Computed values

diffusion of the interstitial H along the Σ3 (112)[1-10] symmetric tilt grain boundary in rock-salt TiN was studied in r2SCAN meta-GGA (remark: not checked against measurements), where its ΔE_seg (reference: same defect in bulk TiN, negative = segregation favored) equals -2.79 eV.